Computed values

ZnAl2S4 (space group R3m) was studied in r²SCAN, where its magnetic moment per atom equals 0.00 μ_B/atom.
Sc3AlO6 (space group R-3) was studied in r²SCAN, where its theoretical density equals 3.90 g/cm^3, its ΔE vs. competing phases equals -1 meV atom⁻¹ and its crystal binding energy relative to isolated atoms equals 6.99 eV per atom.